First-principles data

Compound	Symmetry	System	Method	Remark	Result
N(CH₃)₂* dissociation to CH₃NCH₂* + H* on the Si-terminated (011) surface of MnP-type RhSi, axes ordered b < a < c, with a precoverage of 12.6 Si per nm²	-	surface cell area 1.58 nm²	rev-vdW-DF2	the surface itself rearranges; the search may have missed a lower arrangement of the layer; the barrier may be too low, as DFT didn't follow the whole path	C-H distance in the transition state (breaking bond) 1.82 Å; magnitude of the transition state's imaginary frequency (rigid slab) 305 cm-1; net Bader charge on the adsorbate in the transition state -0.81 e; zero-point correction to the forward barrier -0.18 eV
OsSi	Pm3̄m	free-standing 0.48 nm diameter [110] nanowire, periodic Os₃Si₃ cell of 6 atoms, current parallel to the wire, at 300 K	PBEsol on rescaled r2SCAN geometries	not checked against measurements; partly reconstructed from the ideal cut	ballistic conductance (Fermi level shifted by -0.2 eV) 1.26 G₀; ballistic conductance (Fermi level shifted by -0.1 eV) 2.04 G₀; ballistic conductance (Fermi level shifted by +0.1 eV) 1.29 G₀; ballistic conductance (Fermi level shifted by +0.2 eV) 2.84 G₀
cubic In₂O₃	-	defect pair of a C-on-O substitution and a Ti-on-In substitution (CO–TiIn), charge state +1, at the In site coordinated by 6 O at 2.13–2.23 Å	DFT (r2SCAN)	-	Bader charge of In (one atom 3.0 Å from the defect's centre, the higher in value of 2 sorts there) 1.89 e; Bader charge of O (one atom 3.7 Å from the defect's centre) -1.28 e; Bader charge of In (one atom 3.7 Å from the defect's centre) 1.94 e; Bader charge of In (one atom 3.8 Å from the defect's centre) 1.93 e; Bader charge of O (mean over 2 atoms 3.8 Å from the defect's centre) -1.28 e; Bader charge of In (one atom 3.9 Å from the defect's centre) 1.89 e
polar orthorhombic Hf₀.₅Zr₀.₅O₂ (space group 29) with cation-site Lu at 6.25% and compensating O vacancies on 1.56% of the O sublattice	-	(001)-oriented film at 0% epitaxial strain, biaxial, one Hf₁₅Zr₁₅Lu₂O₆₃ special quasirandom structure, uniform switching through the Pbcm phase, oxygen ions passing through the cation planes	r2SCAN+rVV10	-	volume per cation site (at the transition state) 32.98 Å³; calculated band gap (at the transition state) 3.72 eV
tetragonal SrTiO3	I4/mcm	Os on Ti's site, net spin 0 μB at charge +4 and 1 μB at charge +3	hybrid DFT (HSE06)	depends on the cell's size; may include a distortion of the host itself; such values missed their lab check	relaxation energy (charge +4, from the geometry of charge +3) 0.76 eV; Huang Rhys factor (charge +4, from the geometry of charge +3) 15; effective phonon energy (charge +4, along the +4/+3 configuration coordinate) 39 meV; effective phonon energy (charge +3, along the +4/+3 configuration coordinate) 39 meV
indium zinc oxide (amorphous, 1 In per 3 Zn)	-	O atom (bonded to 1 In and 3 Zn; 2.82 Å from the defect) at an O vacancy (charge 0; the missing O was bonded to 2 In and 2 Zn; nearest metals In at 1.5 Å, In at 2.0 Å, Zn at 2.5 Å, Zn at 2.9 Å and Zn at 3.0 Å)	DFT (r2SCAN)	such values missed their lab check; a learned potential made the glass; includes a lasting rearrangement of the glass; the sign means little, as η is near 1	quadrupole coupling C_Q of ¹⁷O -2.87 MHz; field-gradient asymmetry η 0.99
In-Ga-Zn oxide (amorphous, 3:2:1 metal atomic ratio)	-	O atom (bonded to 2 In and 2 Ga at 1.91 to 2.28 Å), defect-free quenched configuration #3	DFT (r2SCAN)	such values missed their lab check; a learned potential made the glass; the sign means little, as η is near 1	quadrupole coupling C_Q of ¹⁷O 2.50 MHz; field-gradient asymmetry η 0.92
In-Ga-Zn oxide (amorphous, 1:4:1 metal atomic ratio)	-	Ga atom (bonded to 4 O; 3.45 Å from the defect) at an O vacancy holding one H (charge +1; as H on metal; the missing O was bonded to 3 Ga; nearest metals Ga at 1.8 Å, Ga at 2.0 Å, Ga at 2.5 Å, Ga at 3.4 Å and In at 3.6 Å)	HSE06 on r2SCAN geometries	such values missed their lab check; a learned potential made the glass	quadrupole coupling C_Q of ⁷¹Ga -13.6 MHz